Simulation summary

| compound | system | theory | remark | quadrupole coupling C_Q of ¹⁷O [MHz] |
|---|---|---|---|---|
| amorphous InGaZnO$_4$ cooled from the melt at 3 K/ps | O atom (bonded to 1 In and 3 Zn; 3.48 Å from the defect) at interstitial H (charge +1; as a hydroxyl; nearest metals Zn at 2.4 Å, In at 2.6 Å, In at 2.7 Å, Zn at 2.9 Å and Zn at 3.0 Å) | LAK on r²SCAN geometries | such values missed their lab check; a learned potential made the glass | -1.58 |